Calculated properties

a-SiO2 with an OH site density of 4.1 sites/nm², reaction O-H* + Ru(C6H6)(chd) → O-Ru(C6H6)(chd·H)* (Ru(C6H6)(chd) = (benzene)(1,3-cyclohexadiene)ruthenium) at a full inhibitor layer of bis(dimethylamino)dimethylsilane (bound by SiMe2(NMe2)2 + H* → SiC4H12N* + C2H7N; 2.1 per nm²), less one molecule per cell,, in-plane cell area 1.45 nm² by r2SCAN+rVV10 (remark: not checked against measurements; from a constrained structure, not a true saddle; one patch of a glass that a learned potential made; the reference layer relaxed to a lower form; the slab has a lower form) → E_TS − E(separated reactants) 1.16 eV, energy barrier with respect to the adsorbed state 1.95 eV, transition-state destabilization by the inhibitor (positive if raised), inhibited minus uninhibited surface at their respective best sites 1.49 eV